Calculated properties

gaseous Cu(dmap)2, name: bis(1-dimethylamino-2-propoxo)copper by ωB97M-V//ωB97X-D3(BJ) → Cu 3d component of the MO emptied upon vertical ionization 37 %, O 2p component of the MO emptied upon vertical ionization 28 %, N 2p component of the MO emptied upon vertical ionization 22 %, H 1s component of the MO emptied upon vertical ionization 5 %, RMS radius of the orbital vacated by vertical ionization 1.9 Å
gaseous Cu(acac)(CNMe), name: (acetylacetonato)(methyl isocyanide)copper by ωB97M-V//ωB97X-D3(BJ) → Cu 3d component of the MO emptied upon vertical ionization 48 %, O 2p component of the MO emptied upon vertical ionization 36 %, C 2p component of the MO emptied upon vertical ionization 8 %, RMS radius of the orbital vacated by vertical ionization 1.8 Å
gaseous Cu(dmap), name: (1-dimethylamino-2-propoxo)copper by ωB97M-V//ωB97X-D3(BJ) → Cu 3d component of the MO emptied upon vertical ionization 40 %, O 2p component of the MO emptied upon vertical ionization 40 %, N 2p component of the MO emptied upon vertical ionization 7 %, RMS radius of the orbital vacated by vertical ionization 1.6 Å